{"compound": "gold (111) on top of lithium tantalate (101̄0)", "method": "r²SCAN+rVV10 with HSE06 band edges", "n-SBH [eV]": 2.39}
{"compound": "P63/mmc Ti3SiC2(0001) on R-3 La4Ti3O12(0001)", "method": "r²SCAN+rVV10 with HSE06 band edges", "remark": "this method failed a lab check: a barrier's change between two metals on one substrate", "n-SBH [eV]": 0.318, "p-SBH [eV]": 4.18}
{"compound": "Fm-3m LaS(100) on P-42m AgIn5Se8(001)", "method": "r²SCAN+rVV10 with HSE06 band edges", "remark": "this method failed a lab check: a barrier's change between two metals on one substrate", "n-SBH [eV]": -0.401, "p-SBH [eV]": 1.58}
{"compound": "Pt(111) on YOF(0001) (rhombohedral oxyfluoride structure)", "method": "r²SCAN+rVV10 with HSE06 band edges", "n-SBH [eV]": 4.33}